harmonic transition-state theory on rev-vdW-DF2 gives ligand dissociation on Al/Co-terminated CoAl(110) (*Al(CH3CH(CH2)CH3)(Cp) → *Al(Cp) + *CH3CH(CH2)CH3) (remark: this method missed its lab check on barriers; the program warned about an electronic state; a much lower path may exist) a lg(k_fwd/s⁻¹) at 200 °C of -2.6, a lg(k_fwd/s⁻¹) at 300 °C of 0.3 and a lg(k_fwd/s⁻¹) at 400 °C of 2.4.
PBEsol predicts that Ru(0001) with 25% of its top-layer atoms replaced by Co (remark: the added element's arrangement is assumed) has an ε_d (surface-layer Co, E_F = 0) of -1.23 eV and an ε_d (surface-layer Ru, E_F = 0) of -1.48 eV.
RPBE//rev-vdW-DF2 gives atomic Al adsorbed on Al/Sc-terminated Al3Sc(111) precovered with 9.5 C per nm² (1.16 nm² cell) (remark: the same calculation in rev-vdW-DF2 missed its lab check on clean surfaces; the surface itself rearranges; the layer rearranges into a lower form than its reference; may include a further rebuilding of the surface) a formation energy referenced to solid Al of 0.21 eV and an adsorption energy difference from the bare surface (positive if weaker) of 0.11 eV.
rev-vdW-DF2//r2SCAN+rVV10 predicts that the reaction Mo(CO)6 → Mo(CO)5* + CO* at a full inhibitor layer of C6H6 (bound by C6H6 → C6H5* + ½ H2; 2.6 per nm²) on bare Mo(110) (1.54 nm² cell) (remark: not checked against measurements; the inhibitors move aside, over an unknown barrier; the top may be a constrained point on the way into the layer) has an E_TS relative to the separated reactants of 0.43 eV and an E_TS(inhibited) − E_TS(uninhibited), each at its best site of 5.05 eV.
r2SCAN+rVV10 predicts that NEt3 adsorbed on β-Si3N4(0001) with 6.0 F and 6.0 NH per nm² (coverage 0.67 per nm², intact) has a smallest interatomic distance between non-bonded adsorbate H and surface F atoms of 2.37 Å.
HSE06 on r2SCAN geometries gives an In atom (bonded to 6 O at 2.10 to 2.31 Å) in amorphous mixed oxide of indium, gallium and zinc in the atomic proportions 3:1:1 (melt-quench model no. 1, without defects) (remark: such values missed their lab check, which had only other elements; a learned potential made the glass; the sign means little, as η is near 1) a ¹¹⁵In quadrupolar coupling constant C_Q of -160 MHz.
PBEsol predicts that the P21/c phase of HfO2 (pinned to the (101) surface mesh of the polar phase at -2% biaxial strain, own lowest-energy film orientation) (remark: not checked against measurements; the monoclinic phase is strongly distorted) has a short lattice constant of the pseudocubic cell of 4.917 Å, an intermediate pseudocubic lattice parameter of 5.177 Å and a longest cell edge in the pseudocubic setting of 5.470 Å.
r2SCAN+rVV10 predicts that the reaction Si2H5* → SiH(SiH3)* + H* (decomposition of an adsorbed fragment; the group's H moves to a surface Ge atom that is two bonds from its site, and its Si atom bonds to a surface Ge atom that is two bonds from its site) at the two atoms of one dimer (Ge-Si2H5 and Ge-H) on otherwise clean Si(001)-2×1, with its top layer of Ge (2.36 nm² cell) (remark: not checked against measurements; a state with two lone dangling bonds may have a lower, spin-polarized form) has an energy of reaction of 0.04 eV.
r²SCAN gives an interstitial N2 molecule in amorphous In2O3 (at a site beside a void where it rests at charge 0 as an N2 molecule, with N bonded to no metal, and N bonded to no metal, Fermi level at the conduction band minimum, against N2 gas) (remark: a learned potential made the glass; not checked against measurements; without dispersion; one site in one model) a formation energy at charge 0 of 1.12 eV.
transition-state theory on PBEsol with r2SCAN+rVV10's prefactor predicts that a single Mo adatom on Pd-substituted Ta(110) (Pd in 1/4 of the top layer) (remark: not checked against measurements; the added element's arrangement is assumed) has a k_hop per path along the easiest direction (T = 25 °C) of 3e-07 s⁻¹, a k_hop per path along the easiest direction (T = 100 °C) of 0.0022 s⁻¹, a k_hop per path along the easiest direction (T = 250 °C) of 59 s⁻¹ and a k_hop per path along the easiest direction (T = 400 °C) of 17000 s⁻¹.
r²SCAN predicts that an In atom (neighbours O at 2.03, 2.12, 2.14, 2.14, 2.48 and 2.52 Å; nearest metal Ga at 3.16 Å; 2.4 Å from the defect) at interstitial H (charge +1; as a hydroxyl; nearest metals Ga at 2.4 Å, In at 2.4 Å, Ga at 2.6 Å, Ga at 2.6 Å and In at 2.8 Å) in amorphous InGaO_x (In/Ga = 2/1) (remark: such values missed their lab check, which had only other elements; a learned potential made the glass; includes a lasting rearrangement of the glass) has a ¹¹⁵In quadrupolar coupling constant C_Q of -333 MHz and an asymmetry η_Q of the quadrupole coupling tensor of 0.30.
ωB97M-V/SMD//B3LYP-D4 predicts that the aqueous cleavage of the Si-H bond of Si(OSiH3)3-H (a cluster model of silicon's native oxide) by HO2⁻ (keeping its O-O bond) (microsolvated by 3 extra waters, 1 mol/L etchant, associative route) (remark: this method missed its lab check) has a Gibbs free energy of association of the separated reactants into the reactant complex at 25 °C of 25.7 kJ/mol, a ΔG‡(TS1) vs. separated reactants (Si–O formation, 25 °C) of 37.3 kJ/mol, a Gibbs energy of the addition intermediate at 25 °C measured from the isolated reactants of -1.5 kJ/mol, a G(TS2) − G(separated reactants) for the Si–H bond-breaking and H-transfer step at 25 °C of 49.6 kJ/mol and a G(product complex) − G(separated reactants) at 25 °C of -71.1 kJ/mol.
optB88-vdW//rev-vdW-DF2 predicts that C2H5 on Si-terminated tetragonal MoSi2(112) (remark: the same calculation in rev-vdW-DF2 missed its lab check) has a reaction energy of formation from gaseous CH4 and gaseous H2 of 0.18 eV.
r2SCAN on r2SCAN+rVV10 geometries gives the reaction Si-O + HCl → Si-Cl + H-O of one molecule with one Si-O bond in organosilicate glass (SiCOH) with one methyl group to each Si (modelled as Si22C22O33H66) (lowest found in a search over such bonds) (remark: the same calculation in r2SCAN+rVV10 missed its lab check on reaction energies; the glass is a bond-switching model) an energy of reaction from the separated gas molecule and glass, negative when energetically favored of -0.12 eV.
PBEsol gives an adsorbed W monomer on ML 1T-SnS2 (incl. any reaction with the surface) (remark: the same calculation in r2SCAN+rVV10 missed its lab check; it reacts with the surface, and a lower structure may well be missing) an atomic binding energy to the surface, referenced to the atom in vacuum (positive if bound) of 7.58 eV.
r2SCAN-D4//PBE0-D3(BJ) gives the gas-phase reaction SiHMe(OEt)2 + NH3 → SiH(NH2)(OEt)2 + CH4 (remark: not checked against measurements; the barrier from the reactants' complex may be much higher) an apparent enthalpy barrier of the single step at 298 K, relative to infinitely separated reactants of 178.2 kJ/mol.